4H-SiC [P6₃mc], S replacing C next to vanadium replacing Si, 4H polytype, charge +2, spin 1/2, on the quasi-cubic site of C and the quasi-cubic site of Si, about Cs symmetry, nucleus: C with 3 Si at 1.86 to 1.87 Å and 1 V at 1.95 Å, 1.95 Å from the atom with the most spin, mean of 2 alike; DD-PBE0 on HSE06 geometries; isotropic HFCC for ¹³C: -12.1 MHz; ¹³C anisotropic hyperfine parameter b (A∥ = a + 2b): 3.21 MHz; integrated spin magnetization in the atom's Voronoi volume: 0.012 electrons